Computed values

## ZrRhCuIn, (110) slab, approximately 9 Å thick, with Au on the outermost Cu sites
r2SCAN results
density of states N(E) averaged over approximately EF ± 0.2 eV: 0.651 states/eV per atom

## W2S2SeTe (P3m1, no. 156), As substituting for Te (site 2 of 2), sublattice concentration 1/6
rVV10 results
substitutional energy: 0.1 eV

## ScHfP2 (R-3m), (10-10) surface, 4.2 Å film
HSE06 results
work function: 3.9 eV

## lithium titanium pyrophosphate (LiTiP2O7) (P21, no. 4), As substituting for P (site 2 of 2), sublattice concentration 1/8
r2SCAN results
total magnetization of the cell: 2 Bohr magnetons
maximum atom-resolved spin moment: 0.753 Bohr magnetons

## In3Ga2Te5 (C2/m), (010) surface, 8.5 Å film
PBEsol results
surface formation energy: 0.3 J/m^2

## Sn2Bi10Se9O12 (Amm2), middle pair
r2SCAN results
remark: doubtful: the cells may differ in a second way, such as a distortion that only some of them made, so their differences needn't come from the stated change
E_int of the pair (< 0 for attraction): 0.093 eV

## Co2AlSi2 (P-3m1)
LDA results
density of states N(E) averaged over approximately EF ± 0.4 eV: 0.339 states/eV per atom

## CrAsS4 (C2/m, no. 12)
optB88-vdW results
remark: doubtful: it includes the strain energy of another functional's geometry
E_form: -0.4 eV per atom

## LaAu2GaSi (P4/nmm, no. 129)
PET-MAD-S 1.6 (machine-learned potential) results
c44: 55.56 GPa
ν (Hill average): 0.315
vL (polycrystal): 3.909 km/s
transverse acoustic velocity vT in polycrystalline form: 2.033 km/s
θD from elastic constants: 249.6 K

## KSnH (P21/m), (010) surface, 13.7 Å film
r2SCAN results
theoretical smallest direct gap: 0.513 eV

## RbNa2TaSe4 (I-42m, no. 121), Br substituting for Se, sublattice concentration 1/16
PBEsol results
substitutional energy: 0.3 eV

## Sc2RuSn (P4/mmm), (110) surface, 9.1 Å film
LDA results
remark: doubtful
density of states N(E) averaged over approximately EF ± 0.2 eV: 0.867 states/eV per atom

## Mn3Fe3PtNi (P4mm, no. 99)
r2SCAN results
cell parameter a: 3.793 angstrom
length of lattice vector c: 7.433 angstrom
crystallographic density Dx: 9.103 g cm⁻³
average distance from each atom to its closest neighbor: 2.615 angstrom
avg. distance from Ni to its 12 NNs: 2.651 angstrom

## Ag2GeTe3 (Imm2, no. 44), (010) surface, 13.1 Å thick film
r2SCAN+SOC results
work function: 4.9 eV

## LaNi2In (P63/mmc), Sr substituting for La, 1 in 8
PBEsol results
density of states N(E) averaged over approximately EF ± 0.4 eV: 0.695 states/eV per atom

## Cu4Hg2Si2Te3S5 (Pm, no. 6)
r2SCAN results
E_form: -0.3 eV per atom